DFT results

[DFT (r2SCAN)] Ti₂V₁₁ (R3̄m, No. 166), neutral titanium vacancy, 52 atoms per supercell: average DOS within approximately ±0.4 eV of the Fermi level = 1.271 states/eV per atom
[HISS] Ti9ZnIn2 (P4/mmm), neutral Ti vacancy (site 3 of 4), 24-atom cell: average DOS within approximately ±0.4 eV of the Fermi level = 0.773 states/eV per atom
[r2SCAN+D3(BJ)-ATM] ZrTi₂VS₈ (P1̄, No. 2), neutral titanium self-interstitial, 36 atoms per supercell: average DOS within approximately ±0.4 eV of the Fermi level = 0.263 states/eV per atom, degree of spin polarisation around EF = 67.59 %, net magnetic moment of the simulation cell (spin only) = 6.99 μB, largest on-site spin moment = 1.832 μB
[N12] Mn₂Ni₃Cu (P4/mmm, No. 123): average DOS within approximately ±0.4 eV of the Fermi level = 0.679 states/eV per atom, degree of spin polarisation around EF = -16.04 %, largest on-site spin moment = 3.379 μB
[DFT (r2SCAN)] SrRuCuO₅ (C2/c, No. 15), neutral copper vacancy, 32 atoms per supercell: average DOS within approximately ±0.4 eV of the Fermi level = 0.591 states/eV per atom
[r2SCAN+SOC] Ag₄GeSb₃Te₈ (R3̄m, No. 166), phosphorus incorporated on the tellurium sublattice (next to 3 Ag and 3 Sb), site fraction 1/16: average DOS within approximately ±0.4 eV of the Fermi level = 0.299 states/eV per atom
[DFT (r2SCAN)] LaPtGe₃ (I4mm, No. 107), hafnium incorporated on the lanthanum sublattice, site fraction 1/5: average DOS within approximately ±0.4 eV of the Fermi level = 0.286 states/eV per atom
[hybrid DFT (HSE06)] Ca₆Zn₅Ga (C2/m, No. 12), cadmium incorporated on the zinc sublattice (site 2 of 3), site fraction 1/15: average DOS within approximately ±0.4 eV of the Fermi level = 0.503 states/eV per atom